{"compound": "ordered PbZr0.5Hf0.5O3", "space_group": "P4mm", "method": "SevenNet-l3i5 (machine-learned potential)", "remark": "without LO-TO splitting", "highest phonon wavenumber at q = 0 (without LO–TO splitting) [cm^-1]": 716}
{"compound": "YScN2", "space_group": "P4/mmm", "system": "+1% strain applied along the [110] axis", "method": "PBEsol", "remark": "without LO-TO splitting", "highest phonon wavenumber at q = 0 (without LO–TO splitting) [cm^-1]": 526}
{"compound": "KLi6BiO6", "space_group": "R-3m", "system": "+1% strain applied along the [1-100] axis", "method": "PBE", "remark": "without LO-TO splitting", "highest phonon wavenumber at q = 0 (without LO–TO splitting) [cm^-1]": 548}
{"compound": "tetragonal rutile SnO2", "system": "+1.2% biaxial strain parallel to (110)", "method": "PBEsol", "remark": "without LO-TO splitting", "highest phonon wavenumber at q = 0 (without LO–TO splitting) [cm^-1]": 714, "experiment": "unstrained SnO2 (rutile, P42/mnm): highest zone-centre phonon = 776 cm⁻¹ (B2g Raman)"}